| Crystal | Space group | Case | Method | Remark | Formation energy [eV] |
|---|---|---|---|---|---|
| cubic KSb₂ | Fd-3m, no. 227 | neutral K vacancy, K-rich limit, 24-atom supercell | DFT (PBEsol) | doubtful: the k-mesh, or the interpolation on it, may be too coarse | 1.97 |
| InGaSb2 | P3m1 | neutral Ga interstitial, 36-atom cell, from the pure elements | DFT-LDA | doubtful: it includes the strain energy of another functional's geometry | 0.80 |
| orthorhombic ordered Ge₀.₅Si₂.₅C | Amm2, no. 38 | neutral interstitial H atom, 32-atom cell, μ_i = μ_i(pure element) | WC | doubtful: it includes the strain energy of another functional's geometry | 0.93 |
| rhombohedral ordered Mg₀.₅Zn₀.₅O | R-3m, no. 166 | neutral O vacancy (next to 6 Mg), 32-atom cell, μ_i = μ_i(pure element) | SevenNet-0 (machine-learned potential) | - | 7.36 |
| Sc3In2AlN6 | Cm | neutral N vacancy (next to 2 Al, 1 In and 3 Sc), 36-atom cell, from the pure elements | DFT (PBEsol) | - | 2.96 |
| monoclinic Hf₃Nb₂C₅ | C2/m, no. 12 | neutral Hf-on-Nb antisite, 30-atom cell, μ_i = μ_i(pure element) | DFT (PBEsol) | doubtful: it relaxed to a cell whose proportions differ from the given one's by over 8% | -0.71 |
| trigonal RuCu₂Al₆ | P-3m1, no. 164 | neutral Al-on-Cu antisite, 36-atom cell, μ_i = μ_i(pure element) | SCAN | doubtful: it includes the strain energy of another functional's geometry | 0.96 |
| tetragonal ordered Ba₀.₅Sr₀.₅TiO₃ | I4mm, no. 107 | neutral O vacancy (6-fold site), 40-atom cell, μ_i = μ_i(pure element) | DFT (PBE) | - | 5.10 |
| monoclinic ordered Sn₀.₂Ge₀.₈Se₀.₂Te₀.₈ | Cm, no. 8 | neutral Te vacancy (site 2 of 4), 30-atom cell, μ_i = μ_i(pure element) | PET-MAD-S 1.6 (machine-learned potential) | doubtful: it includes the strain energy of another functional's geometry | 2.77 |
| orthorhombic Ta₃NbC₃Si | Immm, no. 71 | neutral Ta vacancy (next to 5 C and 1 Si), 32-atom cell, μ_i = μ_i(pure element) | MACE-MPA-0 (machine-learned potential) | - | 2.01 |
| RhO2 | P42/mnm | neutral H interstitial, 24-atom cell, O-rich | DFT (r2SCAN) | - | -0.78 |
| ZrNbF6 | Fm-3m | neutral Nb vacancy, 32-atom cell, from the pure elements | DFT (r2SCAN) | - | -2.27 |
| Sb4S3Te3 | P1 | neutral Te vacancy (site 3 of 3), 40-atom cell, from the pure elements | DFT-LDA | doubtful: it includes the strain energy of another functional's geometry | 1.62 |
| monoclinic ordered In₀.₂₅Ga₀.₂₅Al₀.₅P | Pm, no. 6 | neutral In interstitial, 32-atom cell, μ_i = μ_i(pure element) | DFT (PBE) | doubtful: it includes the strain energy of another functional's geometry | 3.45 |
| monoclinic Al₄N₃P | Pm, no. 6 | neutral Al vacancy (site 4 of 4), biaxial ε_∥ = +1.5%, (001) plane in the ordered lattice's basis, cell size 32 atoms, μ_i at pure-element values | DFT-LDA | doubtful: it includes the strain energy of another functional's geometry | 6.46 |
| monoclinic calcium metavanadate | C2/m, no. 12 | neutral O vacancy (site 3 of 3), 27-atom cell, μ_i = μ_i(pure element) | PW91 | doubtful: it includes the strain energy of another functional's geometry | 4.46 |
| clausthalite (lead selenide) | - | neutral Se-on-Pb antisite, Pb-rich limit, 32-atom supercell | DFT (PBEsol) | doubtful: it includes the strain energy of another functional's geometry | 3.40 |
| monoclinic ordered YTa₀.₅Nb₀.₅O₄ | C2, no. 5 | neutral O interstitial, 24-atom cell, μ_i = μ_i(pure element) | SevenNet-l3i5 (machine-learned potential) | - | 1.96 |
| rhombohedral GaBP₂ | R3m, no. 160 | neutral Ga-on-B antisite, 28-atom cell, μ_i = μ_i(pure element) | SevenNet-l3i5+D3(BJ) (machine-learned potential) | - | -1.06 |
| rhombohedral GeSiCSn | R3m, no. 160 | neutral Sn vacancy, 28-atom cell, μ_i = μ_i(pure element) | DFT (PBE) | - | 3.36 |
| CuIn5O8 | F-43m | neutral In vacancy (4-fold site), 28-atom cell, from the pure elements | MACE-MPA-0 (machine-learned potential) | - | 3.94 |
| monoclinic Ga₂Al₂SnO₈ | C2/m, no. 12 | neutral Al vacancy, 39-atom cell, μ_i = μ_i(pure element) | MACE-MPA-0 (machine-learned potential) | - | 12.44 |
| CdO | F-43m | neutral O vacancy, 32-atom cell, O-rich | DFT (PBEsol) | doubtful | 2.36 |
| Na2Ti2Sb2O | I4/mmm | neutral Na-on-Ti antisite, 35-atom cell, from the pure elements | PET-OMat-S (machine-learned potential) | - | 1.12 |